Compound, Symmetry, Case, Theory, Remark, Result
isolated P adatom on Ru(0001), -, -, transition-state theory on PBEsol with r2SCAN+rVV10's prefactor, the same calculation in r2SCAN+rVV10 missed its lab check on barriers, rate per path of hopping in the easiest direction (25 °C) 93000 s⁻¹; rate per path of hopping in the easiest direction (100 °C) 3.5e+06 s⁻¹; rate per path of hopping in the easiest direction (250 °C) 2.1e+08 s⁻¹; rate per path of hopping in the easiest direction (400 °C) 2.1e+09 s⁻¹
monoclinic hafnia, -, "Nb–F complex (Nb_Hf–F_i), charge +1, spin 1/2, about C1 symmetry, nucleus: Hf with 7 O at 2.04 to 2.24 Å, 4.23 Å from the atom with the most spin", r2SCAN on HSE06 geometries, the isotropic part lacks core polarization, isotropic ¹⁷⁷Hf hyperfine coupling a 10.9 MHz; axial ¹⁷⁷Hf hyperfine coupling b (A∥ = a + 2b) 2.56 MHz
amorphous In-Ga-Zn-O (In:Ga:Zn = 4:1:1), -, "O atom (neighbours Ga at 1.83 Å (which has 4 O), In at 2.06 Å (5 O), In at 2.11 Å (5 O); 2.66 Å from the defect) at an O vacancy (charge +2; the missing O was bonded to 2 In and 1 Ga; nearest metals In at 2.3 Å, Ga at 2.6 Å, In at 2.8 Å, Zn at 3.0 Å and In at 3.8 Å)", LAK on r2SCAN geometries, such values missed their lab check; a learned potential made the glass, quadrupole coupling C_Q of ¹⁷O 5.09 MHz; field-gradient asymmetry η 0.25
gaseous Mo(N(CH3)2)3(HCOO), -, -, PW6B95-D3(BJ)//ωB97X-D3(BJ), -, energy of the triplet relative to the singlet 11.3 kJ/mol
"aqueous H2O2 oxidation, with NH3 participating, of the Si–Ge bond in a cluster mimicking SiGe (SiH(GeH3)2-GeH3)", -, "3 additional explicit water molecules, 1 M preassociated etchant, stepwise oxidation", LC-ωPBE-D3(BJ)/SMD//B3LYP-D4, this method missed its lab check; the change with temperature is unreliable; ωB97M-V's barriers for Ge and SiGe are far above those from measured etch rates, "log10 of the Eyring rate per bond in s⁻¹ (80 °C, 1 mol/L of preassociated etchant) -4.3"
zinc blende GaN co-doped with 25% Mg and 8.33% Mo on the cation sites, -, "relaxed lattice parameters and positions (zero stress), one Ga32Mg12Mo4N48 SQS, no configurational averaging", r2SCAN, not checked against measurements, energy relative to the wurtzite phase -15.5 meV per formula unit
the aqueous oxidation of the Al-As bond of AlCl2(H2O)-AsH2 (a cluster model of AlAs) by H2O2, -, "3 further explicit waters, etchant at 1 mol/L, an alternative to the lowest path found, multistep oxidation", PBE0-D3(BJ)/SMD//B3LYP-D4, "this method missed its lab check; the metal has fewer neighbors than in many solids, so may react far more easily than its film; the metal may hold too few waters; ωB97M-V's barriers on metals are below measured ones", Gibbs energy barrier at 25 °C (largest rise from the reactants or any minimum reached first) 48.3 kJ/mol
rutile stannic oxide, P42/mnm, "La substituting for Sn (La_Sn), defect charge of -1", PBEsol, -, on-site force constant of La (softest direction) 9.3 eV/Å²; on-site force constant of La (intermediate direction) 18.5 eV/Å²; on-site force constant of La (stiffest direction) 22.5 eV/Å²
atomic Si adsorbed on Si-terminated tetragonal MoSi2(112) precovered with 14.5 O per nm², -, 1.24 nm² surface supercell, rev-vdW-DF2, "the surface itself rearranges; the layer rearranges into a higher form than its reference, and a lower one may exist; the layer has a lower arrangement that the search missed; may include a further rebuilding of the surface", net Bader charge on the adsorbate -0.07 e; work function change on adsorption -0.49 eV; highest harmonic wavenumber of the adsorbate 444 cm-1
Co diffusion along the Σ11 (113)[1-10] symmetric tilt grain boundary in fcc Ir, -, -, RPBE, the same calculation in r2SCAN missed its lab check, migration barrier of the pair of substitutional Co and a vacancy on Ir sites (along [1-10]) 1.23 eV; migration barrier of the pair of substitutional Co and a vacancy on Ir sites (along [33-2]) 2.24 eV
"β-Ga2O3(010), hydroxylated, terminal OH 5.8 nm⁻², bridging OH 5.8 nm⁻²", -, "reaction O-H* + O-GaCl2* → (O)2GaCl* + HCl (later ligand exchange; following O-H* + GaCl3 → O-GaCl2* + HCl; the grafted Ga is bonded to one O and two OH of the surface), surface cell area 1.37 nm²", rev-vdW-DF2//r2SCAN+rVV10, r2SCAN+rVV10 missed its lab check on barriers; a lower path may exist; the saddle may be that of another motion, "activation barrier 1.30 eV; reverse barrier (from the adsorbed products) 0.10 eV; overall barrier (largest rise from any state to a later one, desorption included) 1.54 eV"
diamond cubic silicon, -, "B–Pt complex (B_Si–Pt_Si), total magnetization (μB): 1 for q = 0, 0 for q = -1", DD-r2SCAN, -, transition level above valence band (0/-1) 0.73 eV; transition level below conduction band (0/-1) 0.42 eV
niobium diboride, P6/mmm, In substituting for B (In_B), PBEsol on r2SCAN geometries, not checked against measurements, solution energy (against bulk In and bulk B) 7.57 eV
4H-silicon carbide, -, "C–F complex (C_Si–F_C), at the h site of Si and the k site of C, spin moment 0 μB in charge state +1 and 1 μB in charge state 0", HISS, "may be a broken-symmetry spin state; the carrier changes its orbital on the way; one vibration describes it poorly; from an extrapolated curve; such barriers missed their lab check, and real ones can be far lower", classical capture barrier from the configuration-coordinate curves (hole capture at charge 0) 0.38 eV
zircon (ZrSiO4), -, "P–H complex (P_Si–H_i), charge -1, spin 1/2, about C1 symmetry, nucleus: O with 1 Si at 1.61 Å and 2 Zr at 2.20 to 2.22 Å, 2.22 Å from the atom with the most spin", r2SCAN on HSE06 geometries, "this charge is never the stable one; the sign means little, as η is near 1", quadrupole coupling eQVzz/h of ¹⁷O 2.42 MHz
breaking of the Ge–H bond in GeH3-H by aqueous NH2O⁻, -, "extra explicit H2O: 3, etchant: 1 mol/L, pathway: direct, no adduct", r2SCAN-D4/SMD//B3LYP-D4, this method missed its lab check, "Gibbs energy of the reactant complex relative to the separated reactants (25 °C) 22.9 kJ/mol; Gibbs energy of the intermediate relative to the separated reactants (with the bond broken and a new group on the center, 25 °C) 113.1 kJ/mol; Gibbs energy of the second transition state relative to the separated reactants (H transfer, 25 °C) 109.8 kJ/mol; Gibbs energy of the product complex relative to the separated reactants (25 °C) 15.5 kJ/mol"
tantalum diboride, P6/mmm, Mn interstitial migration, RPBE on r2SCAN geometries, not checked against measurements, "migration barrier (within the (001) plane) 2.70 eV; migration barrier (in all three dimensions) 3.20 eV; solution energy at the highest saddle (against bulk Mn) 7.62 eV; energy of the true interstitial above the lowest form, where it takes a host atom's site 2.36 eV; migration barrier as a true interstitial, never resting on a host atom's site 0.34 eV"
"Ce:ZrO2 in the antipolar Pbca phase, 12.5 cation% Ce", -, "polar-phase (001) in-plane lattice, ε_∥ = 0%, this phase in its lowest-energy epitaxial orientation, single quasirandom Zr28Ce4O64 supercell", r2SCAN+rVV10, -, volume per cation site 34.54 Å³; mean in-plane stress (positive if tensile) -0.5 GPa
InGaZnO4 in the amorphous phase, -, "O atom (bonded to 3 In and 1 Zn; 3.41 Å from the defect) at an O vacancy with one H 2.1 Å away (charge -1; as H on metal; the missing O was bonded to 1 Ga and 2 Zn; the metals nearest to the vacant site are Zn at 1.4 Å, Ga at 1.6 Å, Zn at 2.8 Å, Zn at 3.4 Å and Zn at 3.6 Å)", r2SCAN, "such values missed their lab check; a learned potential made the glass; metals trap two of the electrons, and in HSE06 such forms are almost never as stable as charge +1", quadrupole coupling C_Q of ¹⁷O 2.31 MHz; field-gradient asymmetry η 0.19
ML NbOBr2 (structure type: NbOI2), -, "at +2% strain along the metal-oxygen chain axis with the other axis held, uniform polarization reversal at fixed lattice", HSE06 on r2SCAN+rVV10 geometries, not checked against measurements; not at this method's own saddle, switching barrier 118.19 meV per 8-atom cell
bare ZrN(100), -, "ordered monolayer of the amine C12H27N (R-NH2 → RNH2*, R = dodecyl), 4.77 molecules per nm², 1 per cell", optB88-vdW on rev-vdW-DF2 geometries, not checked against measurements, "reaction energy per molecule (from the uncoated surface and the gas, negative if favourable) -2.27 eV"
amorphous In-Ga-Zn-O (In:Ga:Zn = 1:1:4), -, "O atom (bonded to 1 In and 2 Zn; 3.32 Å from the defect) at an O vacancy holding one H (charge -1; as H on metal; the missing O was bonded to 1 In and 2 Zn; nearest metals Zn at 1.6 Å, Zn at 1.8 Å, In at 1.8 Å, In at 2.8 Å and Zn at 2.8 Å)", HSE06 on r2SCAN geometries, "such values missed their lab check; a learned potential made the glass; metals trap two of the electrons, and in HSE06 such forms are almost never as stable as charge +1; the sign means little, as η is near 1", quadrupole coupling C_Q of ¹⁷O -4.01 MHz
gas-phase insertion reaction of SiF2 with Ti(CH3)Cl3 giving Ti(SiClF2)(CH3)Cl2, -, -, PBE0-D3(BJ)//ωB97X-D3(BJ), the same calculation in ωB97M-V missed its lab check on transition metals' reaction enthalpies, reaction enthalpy at 298 K -56.0 kJ/mol
(101)-oriented alpha-cristobalite SiO2 with 4.9 Q3 Si-OH surface sites per nm², -, "band of the Hf-Cl stretch of Cl bonded to Hf (2 modes per cell) at the reacting site after the step O-HfCl3* + MeNH2 → O-HfCl2(NHMe)* + HCl (earlier: HfCl4 binds at O-H and loses Cl as HCl), 1.6 nm² supercell", r2SCAN+rVV10, the product may have lower forms, mean length of the stretching bonds 2.365 Å; Cartesian force constant between the bond's two atoms (along the bond) 12.0 eV/Å²
"Ge(100)-(2×1), with one Br on each dimer atom", -, "etch step F(g) → F (on its neighbour Ge), with none of the surface's bonds parted (the first reaction of F• near the Ge-Ge back bond of (*Ge)2GeBr2; once the site has reacted with 1 Br2), 1.28 nm² cell", rev-vdW-DF2//r2SCAN+rVV10, r2SCAN+rVV10 missed its lab check on barriers; a barrierless path may exist; another bond may react more easily; includes the strain of a crowded layer; one ligand starts as a bridge to another atom; semilocal DFT tends to lower or remove radicals' barriers; the etchant has already bound at the start; the saddle may be that of another motion, activation barrier (from the start of the path) 0.19 eV; transition-state energy (relative to the separated reactants) -3.07 eV
surface-hydroxylated anatase TiO2(001) (4.7 OH_t/nm²), -, "surface Ti atom (bonded to 5 O, and to Br of the adsorbate; 1.6 Å below the adsorbate-free surface's top heavy atom; one of 4 alike) beside intact adsorbed HfBr4, surface concentration Γ = 0.78 nm⁻²", r2SCAN ΔSCF on r2SCAN+rVV10 geometries, "its lab check passed, but had no case like this; the real surface's full reconstruction is left out; less sure, as electrons probably drifted into a level that the hole pulls down; less sure for a transition metal in a compound", core-level Ti 2p3/2 binding-energy shift (relative to the substrate's own line) -0.50 eV; final-state (screening) part of the Ti 2p3/2 shift (relative to the substrate's own line) 0.01 eV
Al2O3-covered Al0.25Ga0.75N(0001), -, O atom (bonded to 2 Al at 1.82 to 1.84 Å and 1 Ga at 1.91 Å; 3.7 Å from the defect's centre; 0.9 Å into the amorphous Al2O3 from the interface at the Ga face (0001) of Al0.25Ga0.75N) at interstitial H (charge +1; 0.7 Å into the amorphous Al2O3 from the interface at the Ga face (0001) of Al0.25Ga0.75N) in a stack, HSE06 ΔSCF, atoms' shifts narrowly missed their lab check; one small model of the interface; the glass has partly ordered; a bond of the stack has broken, core-level O 1s binding-energy shift (relative to the same atom without the defect) 0.32 eV
an O dangling bond (backed by two Al) with added H near the interface of amorphous Al2O3 on monolayer WSe2, -, 1.3 Å into the amorphous Al2O3 from interface 1, r2SCAN+rVV10, one site in one model; the defect moves or rebonds away from this site; a lower structure may be missing; not checked against measurements, binding energy (positive if bound) relative to a free H atom (Fermi level at the VBM of monolayer WSe2) 3.49 eV; binding energy (positive if bound) relative to a free H atom (Fermi level at mid-gap of monolayer WSe2) 2.79 eV; binding energy (positive if bound) relative to a free H atom (Fermi level at the CBM of monolayer WSe2) 2.08 eV
hydroxylated α-Al2O3(0001) slab carrying 15.3 bridging OH groups per square nanometer of surface, -, "N atom (bonded to C and Ta; accepting an H bond from O) of intact adsorbed Ta(NtBu)(NMe2)3, surface concentration Γ = 0.73 nm⁻²", HSE06 ΔSCF on r2SCAN+rVV10 geometries, not checked against measurements, core-level N 1s binding-energy shift (relative to N bonded to C and Ta in gaseous Ta(NtBu)(NMe2)3) -0.94 eV
c-boron arsenide, -, "H interstitial defect (H_i), overall spin moment 1 μB when the defect charge is 0, 0 μB when it is -1, metastable arrangement when it is -1", DD-r2SCAN, such values missed their lab check, vertical emission energy if radiative (electron capture at charge 0) 0.21 eV; vertical photoionization energy (electron release from charge -1) 0.51 eV; vertical emission energy if radiative (hole capture at charge -1) 1.38 eV; vertical photoionization energy (hole release from charge 0) 1.67 eV
Al substituting for Si at the (101) twin boundary in MnP-type NiSi, -, 1.98 solute atoms per nm², LAK + Landauer transport, the same calculation in r2SCAN missed its lab check on pure metals' clean boundaries; a lower structure may exist; may not be converged, specific resistance added to the clean boundary's 0.38 fΩ m²; specific resistance 2.14 fΩ m²; mean electron reflection probability 56.9 %; Landauer conductance per area 0.2665 ×10¹⁵ S/m²
amorphous ternary oxide containing indium and zinc in a mole ratio of 1 to 2, -, "In atom (bonded to 5 O at 2.09 to 2.19 Å), quenched, defect-free, sample ID 4", r2SCAN with semicore states, "such values missed their lab check, which had only other elements; a learned potential made the glass", quadrupole coupling C_Q of ¹¹⁵In 334 MHz